DFT results

orthorhombic Y4PoTe5 (Pmc21, No. 26)
functional: r2SCAN+rVV10
magnetic moment: 0.00 μB/atom

Cu3VO4 (R3c)
functional: r2SCAN+U
magnetic moment: 0.00 μB/atom

Pd3S8 (R-3)
functional: DFT-r2SCAN
magnetic moment: 0.00 μB/atom

trigonal intermetallic Rb2Sr2Ca5 (P-3m1, No. 164)
functional: r2SCAN+rVV10
magnetic moment: 0.00 μB/atom

triclinic lanthanum tantalum molybdenum carbide LaTa6Mo2C8 (P-1, No. 2)
functional: DFT-r2SCAN
magnetic moment: 0.00 μB/atom

orthorhombic zirconium aluminum silicide Zr2AlSi2 (Immm, No. 71)
functional: DFT-r2SCAN
magnetic moment: 0.00 μB/atom

TaMo2N4 (Pmma)
functional: DFT-r2SCAN
magnetic moment: 0.00 μB/atom

monoclinic calcium nitride Ca7N10 (C2/m, No. 12)
functional: DFT-r2SCAN
magnetic moment: 0.00 μB/atom

tetragonal intermetallic TiRu4Ga3 (I4/mmm, No. 139)
functional: DFT-r2SCAN
magnetic moment: 0.00 μB/atom

orthorhombic silver metaniobate (Pbcm, No. 57)
functional: DFT-r2SCAN
magnetic moment: 0.00 μB/atom

monoclinic lithium gallium nitride Li3Ga5N6 (Cm, No. 8)
functional: HSEsol
magnetic moment: 0.00 μB/atom

monoclinic mercury tantalum sulfide HgTa2S4 (P2/c, No. 13)
functional: r2SCAN+rVV10
remark: the magnetic order is undecided
magnetic moment: 0.11 μB/atom